Simulation summary

formula  symmetry  method  conduction-band effective mass [mₑ]
KZnSb  P-6m2  WC  0.05
InYNAs  P3m1  r2SCAN  0.19